First-principles data

H-doped Σ3 (111)[1$\bar{1}$0] coherent twin grain boundary of fcc Ir, with 1.3 solute atoms per square nanometre by RPBE (remark: the same calculation in r2SCAN missed its lab check; the solute's site lies off the boundary plane) → segregation energy from its most stable site in bulk Ir (negative if bound) (most stable site) 0.00 eV